First-principles data

According to r2SCAN+U, the ZnNiPdF₆ (101̄0) surface (P3̄1c) (terminated by ZnF₂ (out of ZnNiF₄) over NiF₂ (out of ZnNiF₄) and Pd₂F₄) has an outward relaxation of surface F atoms relative to the slab center of -0.04 Å and an outward relaxation of surface Zn atoms relative to the slab center of -0.34 Å.
At the DFT-r2SCAN level, the L12 Mn₃Rh (111) surface (terminated by Mn₃Rh over Mn₃Rh) shows a surface energy per unit area of 1.79 J m⁻².